According to r2SCAN meta-GGA, Y4PtGa3 (Imm2) has a V/N of 23.4 Å^3/atom.

At the r2SCAN+SOC level, monoclinic Cd2CaCs2S4 (C2/m) shows a theoretical band-gap energy of 2.46 eV.

At the HSE06 hybrid DFT level, Mg4Zn3CdS8 (C2) shows a theoretical smallest valence-to-conduction band gap at the same k-point of 3.691 eV.

At the EAM (force field) level, monoclinic AuAg7 (C2/m) (in the unit cell of Ag7Cu) shows a bulk modulus B_0 of 120 GPa.

According to MACE-MPA-0 (machine-learned potential), Sc2B3N5 (I-4m2) has a formation energy per atom of -0.91 eV/atom.

According to DFT (PBEsol), orthorhombic SnAgZr (Pnma) has a V/N of 20.1 Å^3/atom.

According to DFT-LDA, tetragonal Zr2N2O (I4/mmm) (biaxially strained by +3% in the (100) plane) (remark: doubtful) has an electron effective mass of 0.36 m_0.

At the MS-B86bl level, La4Ni4Ge2AsP (Imm2) shows a mean density of states in a window of roughly ±0.4 eV centred on E_F of 0.687 states/eV per atom.

In experiments on CdO (Fm-3m), the smallest direct gap is 2.3 eV (rocksalt, optical band gap). At the r2SCAN meta-GGA level, CdO (Fm-3m) (remark: doubtful: the gap is so narrow that the bands may be crossed or inverted) shows a theoretical smallest valence-to-conduction band gap at the same k-point of 1.454 eV.

At the BEEF-vdW level, tetragonal NiCo5Ir4 (P4/mmm) shows a magnetic moment per atom of 0.81 μ_B/atom.

At the r2SCAN+rVV10 level, hexagonal Nb2Ti (P6_3/mmc) shows a mean density of states in a window of roughly ±0.4 eV centred on E_F of 1.412 states/eV per atom.

In experiments on WOCl2 (monoclinic), the density is 5.92 g/cm³. At the r2SCAN+rVV10 level, monoclinic WOCl2 (C2/m) shows a volumetric mass density of 5.946 g/cc, a mean NN distance of 2.166 Å, an a of 12.89 Å, a b lattice parameter of 3.785 Å, a c-axis lattice parameter of 6.426 Å and a β angle of the conventional unit cell of 105.3 °.

According to SCAN, trigonal La2NaSe3 (P-3m1) has a mean density of states in a window of roughly ±0.2 eV centred on E_F of 0.310 states/eV per atom.

According to HSE06 hybrid DFT, orthorhombic Ca3GeO (Imma) (uniaxially strained by +2.25% along [010]) has a d_max from Ca to its first coordination shell of 2.422 Å and a ⟨ε_⊥⟩ of -0.376 %.

According to BEEF-vdW, monoclinic ordered Mg0.5Cd0.5Te (Cm) (Cm-ordered, unlike-pair fraction 54%) has a theoretical band-gap energy of 1.50 eV.

At the DFT (PBEsol) level, orthorhombic Co5Ta (Cmmm) (alternating spin-up and spin-down (100) planes) (remark: doubtful: a label or description may not fit the structure that was computed) shows an a of 3.532 Å and a c-axis lattice parameter of 3.540 Å.

At the PET-OMat-S (machine-learned potential) level, monoclinic Mo6W (C2/m) shows a Voigt–Reuss–Hill shear modulus of 115.9 GPa, a Young's modulus E in the Hill approximation of 301.7 GPa, a VRH Poisson's ratio of 0.302, a longitudinal wave velocity of the polycrystalline aggregate of 5.993 km/s, a polycrystalline transverse sound velocity of 3.192 km/s and a Debye temperature from elastic constants of 422.8 K.

According to HSE06 hybrid DFT, ZnGaF5 (Immm) (-3% uniaxial strain along [100]) has a theoretical smallest valence-to-conduction band gap at the same k-point of 6.753 eV and a uniaxial tensile stress (negative in compression) of -6.915 GPa.

According to r2SCAN meta-GGA, tetragonal AgCo6Ni (P4/mmm) (P = 3 GPa) has a volume strain ε_V of -1.577 %.

At the DFT (PBEsol) level, trigonal Nb2SrO6 (P-31m) shows an electron effective mass of 1.48 m_0.

According to DFT (PBEsol), TiWAs2 (Pmc21) has a mean density of states in a window of roughly ±0.2 eV centred on E_F of 0.390 states/eV per atom.

According to PET-OMat-S (machine-learned potential), Co2NiAl2 (R3m) has a bulk modulus B_0 of 158 GPa.

At the mBJ level, ferroelectric orthorhombic ZrO2 (sheared by +4.5% between the [010] and [100] axes) (remark: doubtful) shows an electron effective mass of 1.50 m_0.

According to r2SCAN meta-GGA, tetragonal BaLi2SiSe4 (I-42m) has a V/N of 25.2 Å^3/atom.

According to HSEsol, trigonal Al3Co2 (P-3m1) has a mean density of states in a window of roughly ±0.2 eV centred on E_F of 0.512 states/eV per atom.

According to PET-OMAD-S (machine-learned potential), tetragonal Ga3In2As4Sb (I-4m2) (uniaxially strained by +1% along [100]) has a V/N of 26.1 Å^3/atom.

At the r2SCAN meta-GGA level, tetragonal SnIn3Mg4 (P4/mmm) shows a volumetric mass density of 5.106 g/cc, a mean NN distance of 3.148 Å, an a of 3.246 Å, a c-axis lattice parameter of 17.30 Å and a mean bond length between the Sn site and its 12 nearest neighbours of 3.194 Å.

At the DFT (PBEsol) level, orthorhombic Nb2SrO5 (Cmmm) shows a formation energy per atom of -2.84 eV/atom.

At the DFT (PBEsol) level, monoclinic Al2GaIn5Sb8 (Cm) (biaxially strained by +2% in the (001) plane) shows a V/N of 25.8 Å^3/atom.

According to r2SCAN meta-GGA, tetragonal Ru3Nb (I4/mmm) (uniaxially strained by -2.4% along [001]) has a V/N of 14.5 Å^3/atom.

According to DFT (PBEsol), cubic Al (Pm-3n) (remark: doubtful) has a mean density of states in a window of roughly ±0.2 eV centred on E_F of 0.370 states/eV per atom.

According to HSE06+D3(BJ), triclinic C2H8ClN5O (P-1) (remark: doubtful) has an electron effective mass of 4.29 m_0.